Simulation summary

When Fe<sub>2</sub>YLaGe<sub>2</sub>Si<sub>4</sub> (Amm2, orthorhombic) (at the lattice parameters of LaYRu<sub>2</sub>Ge<sub>2</sub>Si<sub>4</sub>) is calculated with GGA-PBEsol, the min. optical phonon freq. at Γ (imag. as negative) is 85.26 cm^-1.
When TiTaCu2 (P2/m) is calculated with SG4, the computed bandgap is 0.00 eV.
When Cu<sub>7</sub>Rh (P4/mmm, tetragonal) is calculated with GGA-PBEsol, the average DOS within approximately ±0.2 eV of the Fermi level is 0.453 states/eV per atom, the isotropic shear modulus μ (Hill approximation) is 56.55 GPa, the Young's modulus (Voigt–Reuss–Hill average) is 153.7 GPa, the elastic constant C<sub>11</sub> is 218.2 GPa, the elastic constant C<sub>12</sub> is 163.3 GPa and the elastic constant C<sub>13</sub> is 162.8 GPa.
When Au<sub>4</sub>Fr<sub>4</sub>SeS<sub>3</sub> (Imm2, orthorhombic) is calculated with r²SCAN, the effective mass of electrons is 0.37 m_0.
We ran GGA-PBEsol on VAg<sub>2</sub>KO<sub>4</sub> (I-42m, tetragonal) and found that its V/N is 14.8 Å^3/atom.
When SnY<sub>2</sub>CaC (P4/mmm, tetragonal) is calculated with GGA-PBEsol (remark: without LO-TO splitting), the highest-frequency Γ mode without LO–TO splitting is 431 cm^-1.
When InCoSb (F-43m, cubic) is calculated with HSE (remark: without LO-TO splitting), the highest-frequency Γ mode without LO–TO splitting is 190 cm^-1.
When YLi<sub>2</sub>NaAs<sub>2</sub> (P-3m1, trigonal) is calculated with r²SCAN, the lattice parameter a is 4.292 angstrom, the cell length c is 7.176 angstrom, the crystal density is 3.998 g/cm^3 and the mean nearest-neighbor separation is 2.662 angstrom.
We ran B3LYP+SOC on SrN<sub>6</sub> (Fddd, orthorhombic) and found that its V/N is 15.7 Å^3/atom.
We ran HSE on SnCdNa<sub>2</sub>O<sub>4</sub> (I-4, tetragonal) and found that its computed bandgap is 3.14 eV.
When WVS₂Se₂ (No. 187) is calculated with r2SCAN+D3(BJ), the maximum atom-resolved spin moment is 1.044 μB.
We ran PET-OMAD-S (machine-learned potential) on Ba2CdC3N6 (C2/m) and found that its V/N is 17.2 Å^3/atom.